Calculated properties

Crystal  Space group  System  Functional  Remark  Surface energy σ [J m⁻²]  experiment
wurtzite InAs(112̄0)  P6₃mc  d_slab = 6.5 Å  DFT (PBE)  -  0.4  InAs (F-43m): surface energy 0.43 J/m² (single crystal, (110) face, indentation)
FeNi₃(100)  Pmmn  d_slab = 8.1 Å  EAM (force field)  -  1.6  -
In₃AgNa₂S₆(010)  C2/m  d_slab = 5.7 Å  r2SCAN meta-GGA  -  0.6  -
NbTiO₄(010)  Cmmm  d_slab = 10.1 Å  SevenNet-0 (machine-learned potential)  -  0.6  -
In2PSb  R3m  (11-20) surface, 4.4 Å film  PBE+D3(BJ)  doubtful: it includes the strain energy of another functional's geometry  0.5  -
AlScSb₂(112̄0)  R3m  d_slab = 8.9 Å  PET-OMAD-S (machine-learned potential)  doubtful: the cells may differ in a second way, such as a distortion that only some of them made, so their differences needn't come from the stated change  0.3  -
Ag2S  Cmcm  (100) surface, 4.6 Å film  DFT (PBEsol)  -  0.3  -
PdSe  P63/mmc  (11-20) surface, 5.7 Å film  r2SCAN meta-GGA  doubtful: it includes the strain energy of another functional's geometry  0.6  -
MnCdTe₂(112̄0)  P3m1  d_slab = 9.0 Å  MACE-MPA-0 (machine-learned potential)  not the ground state  0.2  -
Cu₂SrSb₂(100)  P4/nmm  d_slab = 9.0 Å  PBEsol+D3(BJ)  doubtful: it includes the strain energy of another functional's geometry  1.2  -
TiC(101̄0)  P6₃/mmc  d_slab = 9.3 Å  vdW-DF-cx  doubtful: it includes the strain energy of another functional's geometry  2.3  TiC (Fm-3m): mean surface energy 1.19 J/m² (polycrystal)
SnGe2SeTe2  P3m1  (11-20) surface, 8.5 Å film  DFT (PBEsol)  doubtful: it includes the strain energy of another functional's geometry  0.4  -